PBE0-D3(BJ)//ωB97X-D3(BJ) gives the LaCl2 + NiPr2 dissociation channel of the isolated LaCl2(NiPr2) molecule (remark: not checked against measurements) a bond cleavage energy at 0 K of 3.66 eV.

HISS gives an O vacancy with added N near the interface of amorphous SiO2 on amorphous InGaZnO4 (model 2) (0.5 Å into the amorphous InGaZnO4 from interface 2) (remark: one site in one model; shallow levels aren't counted; includes a wider rearrangement of the stack; a more oxidized form may be more stable; a charge that is stable in HSE06 wasn't tried in r2SCAN) a most stable defect charge state with the Fermi energy at the amorphous InGaZnO4 valence-band edge of 5 e.

HSE06 gives Mn incorporated on the Zn sublattice (Mn_{Zn}) in rhombohedral ZnInGaO4 (space group No. 160) (ordered configuration, +3 charge state, 2 unpaired spins) (remark: its small supercell probably lowers the symmetry) a nearest-neighbor Mn–O distance (3 O atoms) of 1.70 angstrom, a longitudinal force constant ΦL(Mn–O) for the 3 O atoms nearest to Mn of 21.2 eV/Å², an interatomic distance r(Mn–O) to the 4th closest O atom of 1.78 angstrom, a Mn–O stretching force constant for the 4th nearest O atom of 11.2 eV/Å², an interatomic distance r(Mn–O) to the 5th closest O atom of 2.31 angstrom and a Mn–O stretching force constant for the 5th nearest O atom of -3.5 eV/Å².

PBEsol on HSE06 geometries predicts that Y incorporated on the Hf sublattice (Y_{Hf}) in ordered Hf0.5Zr0.5O2 (space group No. 7) (polar orthorhombic phase, alternating Hf/Zr (001) layers, charge state 0, S = 1/2, approximately C1 symmetry) (remark: a lower, rearranged state exists; the defect's images may have set the spin's place) has an integrated spin density summed over all Hf sites of -0.02 electrons, an integrated spin density summed over all O sites of 1.03 electrons, an integrated spin density summed over all Y sites of 0.00 electrons and an integrated spin density summed over all Zr sites of -0.01 electrons.

transition-state theory with Eckart tunneling on PW6B95-D3(BJ)//ωB97X-D3(BJ) gives the gas-phase protolysis SiCl(CH3)2(N(CH3)2) + HCl → SiCl2(CH3)(N(CH3)2) + CH4 (remark: the same calculation in ωB97M-V missed its lab check on rates) a log10 k_HPL at 100 °C (k in cm³/molecule/s) of -34.3, a log10 k_HPL at 200 °C (k in cm³/molecule/s) of -29.9, a log10 k_HPL at 300 °C (k in cm³/molecule/s) of -27.0 and a log10 k_HPL at 400 °C (k in cm³/molecule/s) of -24.9.

r2SCAN on r2SCAN+rVV10 geometries gives a B atom (bonded to 3 Cl, and to O of the surface) of intact adsorbed BCl3 on β-Si3N4(0001) surface with 6.0 OH and 6.0 NH groups per nm² (adsorbed at an areal density of 0.67/nm²) (remark: the surface is metastable, as it has a lower form; a bond of the surface opens) an atoms-in-molecules (AIM) charge on B in the ground state of 2.14 e, a B Bader charge (core-hole state, incl. hole charge) of 1.03 e and an extra electrons in the adsorbate's Bader volumes with the core hole relative to the ground state (overestimate of charge transfer) of 0.39.

ωB97M-V//r2SCAN+rVV10 predicts that the reaction Zr* + 4 F* + 2 CF3COOH(g) → ZrF2(CF3COO)2(g) + 2 HF(g) at the added Zr atom (originally bonded to 6 F) on β-ZrF4(100) with one ZrF4 adunit (lateral cell area of 1.54 nm²) (remark: r2SCAN+rVV10 missed its lab check on which materials etch) has an overall reaction energy, normalized per atom removed of 2.45 eV.

harmonic transition-state theory on r2SCAN+rVV10//rev-vdW-DF2 predicts that the reaction HI* → H* + I* on Rh(111) precovered with 1.9 (EtCp) per nm² (simulation cell of 1.57 nm² in the surface plane) (remark: the same calculation in rev-vdW-DF2 missed its lab check on clean surfaces' barriers; the saddle is mainly another motion than the bond's breaking; the slab's lower magnetic state isn't used) has a 200 °C forward rate constant, log10(k/s⁻¹) of 12.0, a 300 °C forward rate constant, log10(k/s⁻¹) of 12.1, a 400 °C forward rate constant, log10(k/s⁻¹) of 12.2 and a common logarithm of the rate constant of the back reaction in s⁻¹ per site, at 300 °C and unit coverages of -7.4.

BEEF-vdW on rescaled rev-vdW-DF2 geometries gives the Ru(10-15) step surface with an atomic N adlayer (9.9 × 10¹⁴ N atoms/cm²) (remark: the same calculation in rev-vdW-DF2 missed its lab check on pure metals; metastable, as a structure with two adatoms bonded lies lower) a mean adsorption energy per N atom, N taken from gaseous NH3 minus 3/2 H2, negative if exothermic of 0.48 eV.

r2SCAN predicts that Ag on C's site in C (space group Fd-3m) (net spin 2 μB at charge -1 and 1 μB at charge -2) (remark: the spin is unsure; such energies were too low in their lab check) has a vertical PL energy, conduction band electron captured by the defect at q = -1 of 0.33 eV, a vertical electron photoionization energy of the defect in charge state -2 of 0.54 eV, a vertical optical emission energy, defect to valence band, charge -2 before capture of 3.82 eV and a vertical valence-band-to-defect transition energy, initial charge -1 of 4.02 eV.

DD-PBE0 on HSE06 geometries gives Ca incorporated on the Al sublattice neighboring Y incorporated on the Al sublattice (Ca_{Al}–Y_{Al}) in wurtzite AlN (space group No. 186) (charge +1, spin 1, about Cs symmetry, nucleus: Al with 4 N at 1.86 to 1.90 Å, 1.9 Å from the atom with the most spin, mean of 2 alike) a ²⁷Al nuclear quadrupole coupling constant (NQCC) of 6.61 MHz and a ∫(ρ↑ − ρ↓) dV over the atom's Voronoi cell of -0.004 electrons.

PBEsol predicts that Ni at the Rh(111)/N-terminated wurtzite AlN(000-1) coincidence interface (area per solute 0.75 nm², supercell with 4:3 surface cells, rotation angle 30°, in-plane strains in AlN of -0.1% and -0.1%) (remark: the same calculation in r2SCAN missed its lab check; an idealized interface, with no sites tried inside the AlN) has a solute-induced change in the work of separation per solute atom in the Rice-Wang model, solute on the Rh side after fracture (negative = embrittling) of 0.28 eV.